## tetragonal magnesium mercury cadmium selenide MgHgCd₂Se₄ (space group I4̄2m, No. 121)
HSE06 results
calculated Eg: 1.6 eV